First-principles data

Calculations on substitutional tantalum on the niobium site in tetragonal TiNbCuAl5 (P4/mmm, #123) (1 in 4) with PET-OMat-S (machine-learned potential) yield a substitution energy of 0.34 eV. Calculations on In substituting for Si (next to 1 Mo, 3 Nb, 9 Si and 1 Ti) in TiNb2MoSi8 (C222) (1 in 16) with r2SCAN+D3(BJ) (remark: doubtful: it includes the strain energy of another functional's geometry) yield a substitution energy of 1.62 eV. With LDA, we obtain for substitutional antimony on the tin site in orthorhombic lead tin tetrafluoride (PbSnF4) (C222_1, #20) (1 in 4) (remark: doubtful: it includes the strain energy of another functional's geometry) a substitution energy of 2.13 eV. With LDA, we obtain for Bi substituting for Sn in ZnSnO3 (R32) (1 in 8) (remark: doubtful: it includes the strain energy of another functional's geometry) a substitution energy of 2.64 eV. Calculations on substitutional tin on the aluminum site in cubic RuCoAl2 (Fm-3m, #225) (1 in 16) with GGA-PBEsol (remark: doubtful) yield a substitution energy of 1.22 eV. With PET-MAD-S 1.6+D3(BJ) (machine-learned potential), we obtain for substitutional zirconium on the hafnium site in beta-hafnium nitride iodide (1 in 8) a substitution energy of -0.03 eV. Calculations on Se substituting for As in SrCu4As2 (R-3m) (1 in 8) with optB88-vdW (remark: doubtful: it includes the strain energy of another functional's geometry) yield a substitution energy of -0.17 eV. Calculations on substitutional carbon on the nitrogen site (next to 1 Si) in rhombohedral zinc silicon nitride (ZnSiN2) (R3m, #160) (1 in 14) with MACE-MPA-0 (machine-learned potential) yield a substitution energy of 2.47 eV. With GGA-PBE, we obtain for substitutional antimony on the mercury site in monoclinic HgAlInS2Se2 (C2, #5) (1 in 5) a substitution energy of 1.48 eV. Calculations on substitutional zinc on the gold site in trigonal Au2Cu (P-3m1, #164) (1 in 18) with GGA-PBEsol yield a substitution energy of -0.35 eV. Calculations on substitutional vanadium on the titanium site (site 2 of 2) in tetragonal HfZrTi2N4 (I-4m2, #119) (1 in 8) with PET-OMat-S (machine-learned potential) yield a substitution energy of 1.59 eV. With PET-MAD-S 1.6 (machine-learned potential), we obtain for substitutional phosphorus on the arsenic site (site 1 of 5) in rhombohedral Ga3Al2As5 (R3m, #160) (1 in 20) a substitution energy of -0.11 eV.